[DFT-r2SCAN] Zr4Zn2O [C2/m]: r2SCAN Fermi-surface spread of the superconducting gap Δk, including any spin-orbit correction = 47 %, clean-limit λL (r2SCAN, SOC-corrected where applicable) = 73 nm, coherence length ξ of the defect-free superconductor = 37 nm, electron–phonon coupling constant times mean square phonon energy (r2SCAN, including any spin–orbit correction) = 275 meV², ω_log (r2SCAN, with any SOC correction) = 14.5 meV
[DFT-r2SCAN] MoTc₄Si₃ [Cmcm]: r2SCAN Fermi-surface spread of the superconducting gap Δk, including any spin-orbit correction = 45 %, clean-limit λL (r2SCAN, SOC-corrected where applicable) = 70 nm, clean-limit coherence length (r2SCAN, with any SOC correction) = 113 nm, electron–phonon coupling constant times mean square phonon energy (r2SCAN, including any spin–orbit correction) = 340 meV², ω_log (r2SCAN, with any SOC correction) = 21.8 meV
[DFT-r2SCAN] BaZnGe3 [I4mm]: r2SCAN Fermi-surface spread of the superconducting gap Δk, including any spin-orbit correction = 51 %, clean-limit λL (r2SCAN, SOC-corrected where applicable) = 42 nm, clean-limit coherence length (r2SCAN, with any SOC correction) = 488 nm, electron–phonon coupling constant times mean square phonon energy (r2SCAN, including any spin–orbit correction) = 113 meV², ω_log (r2SCAN, with any SOC correction) = 11.4 meV, Jd (clean limit) = 12 MA/cm²